| Formula | Space group | System | Method | Result |
|---|---|---|---|---|
| Ti4NbNi3Ge4 | Pm | - | MS0 | average DOS within approximately ±0.4 eV of the Fermi level 0.665 states/eV per atom |
| VK2FCl4 | P4/mmm | - | DFT (r2SCAN) | average DOS within approximately ±0.4 eV of the Fermi level 0.330 states/eV per atom; spin polarization near the Fermi level 100 %; maximum site-projected spin moment 1.627 μ_B |
| Ga3Co2Ca | Cmcm | Cd at the Ga position (9-fold site), 1 in every 12 substituted | DFT (r2SCAN) | average DOS within approximately ±0.4 eV of the Fermi level 0.683 states/eV per atom |
| MnCr2Ta3 | Cmmm | - | DFT (LDA) | average DOS within approximately ±0.4 eV of the Fermi level 0.812 states/eV per atom |
| Nb6CP2 | C2/m | neutral Nb vacancy (15-fold site), calculated in a cell of 27 atoms | optB88-vdW | average DOS within approximately ±0.4 eV of the Fermi level 0.463 states/eV per atom |
| Co3Sc2Si | P6_3/mmc | Ge at the Si position, 1 in every 6 substituted | DFT (LDA) | average DOS within approximately ±0.4 eV of the Fermi level 1.010 states/eV per atom |
| CoIr2Mo | Cmcm | Rh at the Co position, 1 in every 8 substituted | r²SCAN-L | average DOS within approximately ±0.4 eV of the Fermi level 0.853 states/eV per atom |
| WSe3 | Cmcm | - | rSCAN | average DOS within approximately ±0.4 eV of the Fermi level 0.414 states/eV per atom |
| Ta5BGe3 | P6_3/mcm | neutral Ta vacancy (17-fold site), calculated in a cell of 36 atoms | r²SCAN+D3(BJ) | average DOS within approximately ±0.4 eV of the Fermi level 0.381 states/eV per atom |
| ZrPtPdIn | F-43m | Ge substituting for In, 1 in 8 | DFT (PBEsol) | average DOS within approximately ±0.4 eV of the Fermi level 0.548 states/eV per atom |
| CrTaHf | Imma | - | DFT (r2SCAN) | average DOS within approximately ±0.4 eV of the Fermi level 0.953 states/eV per atom |
| AlWMoNb3 | Cm | - | HSE12s | average DOS within approximately ±0.4 eV of the Fermi level 0.639 states/eV per atom; energy relative to the composition-weighted average of Mo4WAl and Nb4WAl in their C2/m forms 0.330 meV per atom |
| Ga5AlTi8 | C2/m | - | hybrid DFT (HSE06) | average DOS within approximately ±0.4 eV of the Fermi level 0.365 states/eV per atom; energy relative to the composition-weighted average of Ti4Al3 and Ti4Ga3 in their P6/mmm forms -5.037 meV per atom |
| Ga3InSe4 | Pm-3m | - | hybrid DFT (HSE06) | average DOS within approximately ±0.4 eV of the Fermi level 0.341 states/eV per atom; max. Γ phonon freq. (computed cell) 166.3 1/cm |
| Sn4SiGe5 | Cm | neutral Si-on-Ge antisite (site 5 of 5), 30-atom cell | DFT (r2SCAN) | average DOS within approximately ±0.4 eV of the Fermi level 0.062 states/eV per atom |
| AlTa5Si2 | I4/mcm | - | r²SCAN+rVV10 | average DOS within approximately ±0.4 eV of the Fermi level 0.245 states/eV per atom |